{"compound": "zinc-blende Si₀.₅Ge₀.₅", "system": "B substitutional on Ge paired with a P substitutional on Ge, ordered alloy, charge state 0, Cs symmetry", "method": "PBEsol at r²SCAN's lattice", "mean B–Si distance over 4 neighbors of the defect B atom in a 64-site cell with one k-point [Å]": 2.095, "mean P–Si distance over 4 neighbors of the defect P atom in a 64-site cell with one k-point [Å]": 2.383}